r²SCAN+D3(BJ) gives a nanosheet of SnSiSSe3 (in-plane strain: +2.4%, biaxial) an energy relative to the unstrained cell of 13.36 meV/atom and a mean in-plane stress, positive in tension of 2.327 N/m.
PET-OMat-S (machine-learned potential) gives Hg4Cr2As3I3 in Pm ((100) biaxial strain, ε_∥ = +1.5%, ε_⊥ = 0) an energy relative to the unstrained cell of 2.062 meV/atom and a mean in-plane stress, positive in tension of 0.632 GPa.
PET-MAD-S 1.6 (machine-learned potential) gives Mo6GaAs in Pm-3 ((001) biaxial strain, ε = -1%) an energy relative to the unstrained cell of 4.170 meV/atom and a mean in-plane stress, positive in tension of -4.553 GPa.
DFT-PBEsol predicts that wurtzite CuCl in P63mc (+3% biaxial strain in the (0001) plane) has an energy relative to the unstrained cell of 7.152 meV/atom and a mean in-plane stress, positive in tension of 2.250 GPa.
DFT-PBE predicts that KLaSn2O6 in P4/mmm ((001) biaxial strain, ε = +1.5%) has an energy relative to the unstrained cell of 4.959 meV/atom and a mean in-plane stress, positive in tension of 3.976 GPa.
MACE-MPA-0 (machine-learned potential) predicts that TiGeSiO6 in P2 (-1.2% uniaxial strain along [001]) has an energy relative to the unstrained cell of 0.521 meV/atom and a uniaxial stress, positive in tension of -0.805 GPa.
SevenNet-0 (machine-learned potential) gives Mg4CdZnO6 in P-3m1 (+2% [11-20] uniaxial strain) an energy relative to the unstrained cell of 2.401 meV/atom and a uniaxial stress, positive in tension of 3.695 GPa.
DFT-PBEsol predicts that Pt2GeSi in Pmma (+2% biaxial strain in the (001) plane, other dimensions held) (remark: doubtful) has an energy relative to the unstrained cell of 12.45 meV/atom.
DFT (LDA) predicts that ordered Sn0.25Ge0.75Te in C2/m (-3.6% [100] uniaxial strain) has an energy relative to the unstrained cell of 7.371 meV/atom and a uniaxial stress, positive in tension of -2.342 GPa.
GFN1-xTB (tight binding) gives AlB3N4 in Pm (-2% [100] uniaxial strain) an energy relative to the unstrained cell of 3.814 meV/atom and a uniaxial stress, positive in tension of -7.505 GPa.
PET-OMAD-S (machine-learned potential) predicts that Zn4ZrSb2As2 in P4/mmm (-3% biaxial strain in the (001) plane) has an energy relative to the unstrained cell of 12.31 meV/atom and a mean in-plane stress, positive in tension of -3.043 GPa.
PET-OMAD-S (machine-learned potential) gives ScAlIn2N4 in P2/m ((001) biaxial strain, ε_∥ = +2%, ε_⊥ = 0) an energy relative to the unstrained cell of 12.83 meV/atom and a mean in-plane stress, positive in tension of 8.726 GPa.